DFT results

| compound | space group | case | measured | functional | remark | result |
|---|---|---|---|---|---|---|
| NiCo2Si6 | I4/mmm | (001) in-plane biaxial strain of +1.2% | - | DFT-PBEsol | - | N(E) within ~0.2 eV of E_F 0.240 states/eV per atom; strain-induced change in total energy 2.711 meV/atom; average in-plane stress (tensile positive) 2.682 GPa |
| Ni3Li3TeO8 | R-3m | - | - | PBE+U | - | ΔE_f -1.7 eV atom⁻¹ |
| rock salt InP | - | - | InP (F-43m): Poisson's ratio 0.36; InP (zincblende, F-43m): longitudinal speed of sound 5.13 km/s (300 K), transverse speed of sound 3.1 km/s (300 K), Debye temperature 321 K (0 K) | DFT (LDA) | - | C44 31.56 GPa; Hill-averaged Poisson ratio 0.289; longitudinal sound velocity v_l (polycrystalline) 4.947 km/s; transverse elastic wave velocity in the polycrystal 2.696 km/s; Debye characteristic temperature from elastic data 329.7 K |
| MoW3Se8 | P-6m2 | - | - | DFT (LDA) | - | electron effective mass 0.53 m0 |
| PtCr3SeTe3 | P3m1 | - | - | DFT-PBE | - | N(E) within ~0.2 eV of E_F 0.575 states/eV per atom; spin polarization ratio near the Fermi energy 45.12 %; largest on-site spin moment 3.055 μ_B |
| Ti4Si3Ge | P2/m | +1.5% [100] uniaxial strain | - | DFT-PBE | - | lattice constant a 4.430 angstrom; lattice constant b 3.646 angstrom; lattice parameter c 7.563 angstrom; theoretical density 4.754 g/cc; average nearest-neighbor distance ⟨d_NN⟩ 2.613 angstrom; shortest Si–neighbor distance in the first coordination shell 2.589 angstrom |
| SnS | - | 2D sheet, using the SnSe cell parameters | - | DFT-PBEsol | without LO-TO splitting | highest optical phonon frequency at Γ 308 cm-1 |
| HgCdTe2 | P-4m2 | - | - | DFT-r2SCAN | - | min. optical phonon freq. at Γ (imag. as negative) 23.05 cm-1 |
| SnSi5N8 | Pm | - | - | HSE06@PBE | - | theoretical minimum vertical band gap 4.690 eV |
| CuLaOS | P4/nmm | (001) in-plane biaxial strain of +1% | - | DFT-PBEsol | - | out-of-plane strain ε_⊥ for the (001) orientation -1.099 % |
| LuYLa2O6 | P3m1 | +1% [0001] uniaxial strain | - | DFT-PBE | doubtful | harmonic mean of the directional hole effective masses 1.221 m0 |
| RuTiSr2O6 | P4/mbm | (001) in-plane biaxial strain of -2% | - | DFT-PBE | - | N(E) within ~0.4 eV of E_F 0.293 states/eV per atom; spin polarization ratio near the Fermi energy -3.27 %; largest on-site spin moment 0.799 μ_B; strain-induced change in total energy 9.357 meV/atom; average in-plane stress (tensile positive) -6.021 GPa |
| AlCuPt2 | P4/mmm | +3.6% axial strain along [001] at fixed cross-section | - | DFT-PBE | - | N(E) within ~0.2 eV of E_F 0.221 states/eV per atom |
| NbTi | Pmm2 | - | - | BLYP | - | volume 18 Å³ per atom |
| Cs3BrI2 | C2/m | at a pressure of 1.5 GPa | - | DFT-PBEsol | - | lattice constant a 18.25 angstrom; lattice constant b 6.082 angstrom; lattice parameter c 10.54 angstrom; theoretical density 5.090 g/cc; average nearest-neighbor distance ⟨d_NN⟩ 3.668 angstrom; shortest Br–neighbor distance in the first coordination shell 3.620 angstrom |
| Ni3Co3FeMn | P-4m2 | - | - | DFT-r2SCAN | - | lattice constant a 3.506 angstrom; lattice parameter c 7.298 angstrom; theoretical density 8.581 g/cc; average nearest-neighbor distance ⟨d_NN⟩ 2.479 angstrom; shortest Co–neighbor distance in the first coordination shell 2.479 angstrom; largest Co–ligand distance in the first coordination shell 2.555 angstrom |